When AgBC$_4$N$_4$ [P$\bar{4}$3m] (+2.25% uniaxial strain along [111], other dimensions held) is calculated with LDA, the computed E$_g$ (direct) is 4.296 eV.
We ran r²SCAN on Lu$_4$S$_2$TeSeH$_4$ [C2/m] and found that its computed E$_g$ (direct) is 2.253 eV.
When BaLa$_2$SnO$_6$ [R3] is calculated with EV93, the computed E$_g$ (direct) is 4.059 eV.
We ran r2SCAN0 on MgS$_2$ [Pa$\bar{3}$] and found that its computed E$_g$ (direct) is 4.748 eV.
When Ba$_4$MgS$_5$ [R$\bar{3}$m] (on the lattice of Ba4MgSe5) is calculated with HSE06, the computed E$_g$ (direct) is 3.158 eV.
We ran SCAN0 on LaBiO$_3$ [R$\bar{3}$] and found that its computed E$_g$ (direct) is 5.022 eV.
When LiBS2 [I-42d] is calculated with RS-DDH, the computed E$_g$ (direct) is 3.749 eV.
We ran vdW-DF-C09 on InAl$_4$P$_4$Sb [R3m] and found that its computed E$_g$ (direct) is 0.783 eV.
When LiCaAs [P4/nmm] is calculated with WC+SOC, the computed E$_g$ (direct) is 1.092 eV.
We ran HSE06 on Cs$_2$CaCdP$_2$ [P$\bar{4}$m2] and found that its computed E$_g$ (direct) is 1.785 eV.
When NaTlS [P4/nmm] is calculated with HSE06, the computed E$_g$ (direct) is 1.884 eV.
We ran DD-PBE0 on 1T-HfS$_2$ (at 4 GPa) and found that its computed E$_g$ (direct) is 2.255 eV.